Computed values

1. W2Pt4Ni3 (No. 12), (100) face, 8.1 Å thick: PBEsol+DMFT maximum long-time d-shell magnetic moment in the paramagnetic phase 0.410 μ_B, largest equal-time local magnetic moment of any d shell 1.041 μ_B, ratio of the quasiparticle effective mass to the band mass 1.415
2. Cs3SO4F (No. 215), Se_F, on 1 of 4 sublattice sites: HSE calculated width of the largest electronic gap close to EF 4.320 eV, calculated gap between the highest occupied and lowest unoccupied levels 0.000 eV, total spin magnetic moment of the cell 1 μ_B
3. FeNi2 (No. 63): GGA-PBEsol volume per atom 10.7 Å^3/atom
4. Fe12CoGe3 (No. 221), Si_Ge, on 1 of 6 sublattice sites: DFT-LDA mean density of states in a window of roughly ±0.4 eV centred on EF 1.174 states/eV per atom, spin polarisation in the vicinity of the Fermi level 1.80 %, total spin magnetic moment of the cell 43.82 μ_B, maximum local spin moment 2.408 μ_B
5. MgCd6ZnSe8 (No. 111), Te_Se (next to 3 Cd and 1 Mg), on 1 of 16 sublattice sites: r²SCAN ΔE_sub 0.62 eV
6. Ba3W2O9 (No. 167), Hf_Ba, on 1 of 6 sublattice sites: DFT-LDA (remark: doubtful: it includes the strain energy of another functional's geometry) ΔE_sub 3.22 eV
7. Hf2NbS3Te3 (No. 156): HSE12 mean density of states in a window of roughly ±0.4 eV centred on EF 0.313 states/eV per atom
8. Sc6SbAs3S2 (No. 2), V_As (q = 0) (site 1 of 2), supercell size: 36 atoms, reference: pure elements: r²SCAN defect formation enthalpy ΔHf 3.79 eV